Computed values

C1 Fe2 Si1 Y1 [No. 63]
functional: r2SCAN
ΔH_f: -0.45 eV atom⁻¹

platinum tin vanadium selenide Pt2SnVSe6 [No. 6]
functional: r2SCAN+rVV10
ΔH_f: -0.55 eV atom⁻¹

ZnGeC [P1]
functional: r2SCAN
ΔH_f: 0.05 eV atom⁻¹

Al2 Co3 Fe3 Ta3 Zn1 [No. 44]
functional: r2SCAN
ΔH_f: -0.29 eV atom⁻¹

Be1 Ga2 Ge1 N4 [No. 20]
functional: r2SCAN
ΔH_f: -0.64 eV atom⁻¹

Ga2Mo4O9 [P-3c1]
functional: r2SCAN+U
ΔH_f: -1.98 eV atom⁻¹

sodium nickel oxide Na4Ni2O3 [No. 25]
functional: r2SCAN
ΔH_f: -0.87 eV atom⁻¹

Ni2SeS [P-6m2]
functional: r2SCAN+rVV10
ΔH_f: -0.42 eV atom⁻¹